At the r2SCAN with the gap of HSE06, with independent particles level, K2Pb2Ti2O7 (P-3) shows a highest principal long-wave refractive index of 1.96 and an energy of the single oscillator that stands for its dispersion of 7.5 eV. At the the Bethe-Salpeter equation for an X-ray absorption spectrum (on r2SCAN's bands) level, La2CoGaO6 (R-3) shows a cross-section at the first peak of the O K edge by the Bethe-Salpeter equation of 0.91 Mb. At the PBEsol, with HSE06's band energies level, chalcopyrite MgSnAs2 shows an acoustic phonons' share of the electrons' resistance, to the nearest 5% of 0.00 %, a momentum relaxation time of electrons of 230 fs, an electron mobility from full matrix elements, along the best axis of 4000 cm²/(V s), a size of the Seebeck coefficient with 10¹⁸ electrons per cm³, by that model of 170 μV/K, an electrons' density-of-states mass on HSE06's bands of 0.09 mₑ and an electron mobility in the basal plane, where the crystal is tetragonal, trigonal or hexagonal of 4000 cm²/(V s). According to r2SCAN+rVV10, CsCuZrS3 (Cmcm) (temperature: 300) has a lattice thermal conductivity in its best direction at 300 K by the Boltzmann equation in r2SCAN of 4.77 W/(m K), a mean lattice thermal conductivity with one isotope of each element at 300 K by the Boltzmann equation in r2SCAN of 3.14 W/(m K), a share of the heat-carrying phonons' scattering that is by four-phonon collisions at 300 K by the Boltzmann equation in r2SCAN of 12.3 %, a free path beyond which half of the heat is carried at 300 K by the Boltzmann equation in r2SCAN of 12.5 nm, a lattice thermal conductivity along a at 300 K by the Boltzmann equation in r2SCAN of 4.77 W/(m K) and a lattice thermal conductivity along b at 300 K by the Boltzmann equation in r2SCAN of 1.15 W/(m K). At the DFT (r2SCAN) level, Hg3BeS4 (I-42m) shows a lattice thermal conductivity in its best direction at 300 K by the Boltzmann equation in r2SCAN of 0.65 W/(m K). According to hybrid DFT (HSE06), AuSiP (R3m) has a theoretical least direct gap of 1.59 eV. At the G0W0 with spin-orbit coupling level, Sc2HfO5 (Cmcm) shows a theoretical band gap of 7.4 eV. According to DFT (r2SCAN), BaTiN2 (P4/nmm) has a bulk modulus of 111 GPa.